Simulation summary

We ran GGA-PBE on the (11-20) surface of Mg4SiGe (space group R-3m) (4.5 Å film) and found that its ionization energy is 3.78 eV. When Sc$_{4}$AlInN$_{6}$ (space group Pm, no. 6) is calculated with GGA-PBEsol (remark: doubtful), the mean electron effective mass is 0.38 m_e.